Simulation summary

formula  case  functional  remark  ICOHP(H-C), mean for added H bonded to 1 C [eV]  ICOBI-derived mean bond order of H–C bonds formed by added H having 1 C in the first coordination shell
initially bare diamond(100), with symmetric dimers (2×1), after adsorbing 4.0 HCl per nm²  1.01 nm² supercell  r2SCAN+rVV10  from a provisional projection; r2SCAN+rVV10's magnetism here may be an artefact  -8.33  0.90
4H-SiC(000-1) with one H on each top C atom, after adsorbing 3.1 HCl per nm²  0.98 nm² supercell  r2SCAN+rVV10  a rebuilt layer, which a real surface needn't reach; from a provisional projection; on the hexagonally stacked one of this polytype's two terraces  -9.25  0.91